Calculated properties

crystal	space group	case	method	remark	result
NbRuCo	P63/mmc	(11-20) surface, 8.4 Å film	hybrid DFT (HSE06)	doubtful: it includes the strain energy of another functional's geometry	surface energy σ 2.82 J/m2
Sc2SbBi	P63/mmc	-	HSE03	-	average DOS within approximately ±0.4 eV of the Fermi level 0.179 states/eV per atom; Voigt–Reuss–Hill shear modulus 39.49 GPa; VRH-averaged elastic modulus E 99.13 GPa; stiffness matrix element C11 106.7 GPa; stiffness matrix element C12 42.12 GPa; stiffness matrix element C13 49.42 GPa
CoCrV4	P4/mmm	(110) surface plane, film 4.1 angstroms in thickness	PET-OMat-S (machine-learned potential)	-	surface energy σ 2.64 J/m2
Ni6TiGe6	P6/mmm	(10-11) surface plane, film 7.5 angstroms in thickness	DFT (r2SCAN)	-	WF 4.78 eV
ordered W1.5Mo1.5Al	R32	(10-10) surface plane, film 8.1 angstroms in thickness	hybrid DFT (HSE06)	-	WF 4.37 eV
TiTe	P-6m2	-	r2SCAN-L	-	theoretical VBM–CBM gap 0.00 eV
BiPd4As3	Imm2	(010) surface plane, film 6.0 angstroms in thickness	HSE12s	doubtful: it includes the strain energy of another functional's geometry	surface energy σ 1.00 J/m2
Bi2Ge3O9	P63/m	indium replacing germanium, on 1 of 6 sublattice sites	DFT (r2SCAN)	-	lattice parameter c 10.13 Å; mean dopant–neighbour distance over the 4 closest atoms 2.077 Å; lattice volume change on a per-atom basis -0.304 %
SnCe3La3Mg	P-4m2	-	PET-OMat-S (machine-learned potential)	-	incompressibility 33 GPa
CsK4H5	C2/m	(100) surface, 11.7 Å film	WC	-	VBM depth below vacuum 3.48 eV
ZnGaInO4	R3m	vanadium replacing indium, on 1 of 4 sublattice sites	DFT (PBEsol)	-	net magnetic moment of the simulation cell (spin only) 1.906 μB; highest spin moment of any atom 1.534 μB
BiTl2YS4	P2/m	tin replacing bismuth, on 1 of 4 sublattice sites	hybrid DFT (HSE06)	doubtful: it includes the strain energy of another functional's geometry	energy of substitution 0.53 eV
NbLa2NaO6	R3	-	hybrid DFT (HSE06)	-	theoretical largest eigenvalue gap in the neighborhood of the Fermi level 5.341 eV; theoretical electronic gap between occupied and empty levels 5.341 eV
RuCo5Al6	C2/m	Ir substituting for Co (site 1 of 3), 1 in 15	PET-OMat-S (machine-learned potential)	-	energy of substitution -0.67 eV
Au3Ag2In	Pmmn	-	DFT (PBEsol)	-	average DOS within approximately ±0.4 eV of the Fermi level 0.279 states/eV per atom
Ga4Al2AsSb5	C2	-	hybrid DFT (HSE06)	-	theoretical lowest direct bandgap 1.126 eV
La3Mn2Sb3O14	R-3m	-	optPBE-vdW	doubtful	theoretical largest eigenvalue gap in the neighborhood of the Fermi level 0.574 eV
InSc2Mg	Cmcm	cadmium replacing indium, on 1 of 12 sublattice sites	hybrid DFT (HSE06)	-	energy of substitution 0.60 eV
Pd9VTa2	P4/mmm	neutral palladium vacancy (site 2 of 4), calculated in a cell of 24 atoms	DFT (PBEsol)	not the ground state	average DOS within approximately ±0.4 eV of the Fermi level 0.873 states/eV per atom; spin polarisation of the electronic states near the Fermi level 49.82 %; net magnetic moment of the simulation cell (spin only) 5.53 μB; highest spin moment of any atom 2.178 μB
ordered Zr0.5Ti1.5Ge	I4mm	(100) surface plane, film 3.7 angstroms in thickness	hybrid DFT (HSE06)	doubtful: it includes the strain energy of another functional's geometry	surface energy σ 2.09 J/m2
Ge5SnSiC	Cm	-	DFT (PBEsol)	-	V/N 20.5 Å³/atom
ordered Sn0.6Ge0.4Se2	P-3m1	neutral selenium vacancy (site 1 of 5), calculated in a cell of 45 atoms	rVV10	-	average DOS within approximately ±0.4 eV of the Fermi level 0.414 states/eV per atom
PtAg3	I4/mmm	-	hybrid DFT (HSE06)	-	theoretical VBM–CBM gap 0.00 eV
Sn2Nb	I4/mmm	(100) surface plane, film 7.3 angstroms in thickness	r2SCAN+SOC	-	WF 4.30 eV
Al4Ni2PtCo	P4mm	-	PET-OMat-S (machine-learned potential)	without LO-TO splitting	ω_max(Γ) 359 1/cm
RhPt2B	Pmmn	(100) surface, 8.3 Å film	DFT (PBEsol)	doubtful: the cells may differ in a second way, such as a distortion that only some of them made, so their differences needn't come from the stated change	average DOS within approximately ±0.2 eV of the Fermi level 0.815 states/eV per atom
In2Ga2PSb3	R-3m	-	DFT (PBEsol)	without LO-TO splitting	ω_max(Γ) 180 1/cm
VCsI3	P63/mmc	(10-10) surface plane, film 13.8 angstroms in thickness	DFT (PBEsol)	not the ground state	VBM depth below vacuum 2.96 eV
Cu8AuNi2	C2/m	(001) surface plane, film 5.5 angstroms in thickness	hybrid DFT (HSE06)	-	average DOS within approximately ±0.2 eV of the Fermi level 0.294 states/eV per atom
Ag6GeSO8	I41/amd	tungsten replacing silver (5-fold site), on 1 of 12 sublattice sites	DFT (r2SCAN)	-	energy of substitution 0.61 eV
Ti4C2AsP	P-6m2	neutral interstitial titanium, calculated in a cell of 32 atoms	DFT-LDA	-	average DOS within approximately ±0.4 eV of the Fermi level 0.450 states/eV per atom
Ni2Ru2Mo	Fmm2	-	MACE-MPA-0 (machine-learned potential)	-	stiffness matrix element C44 152.6 GPa; VRH Poisson's ratio 0.331; longitudinal sound velocity vl (polycrystalline) 6.031 km s⁻¹; transverse elastic wave velocity in the polycrystal 3.034 km s⁻¹; Debye characteristic temperature from elastic data 428.6 K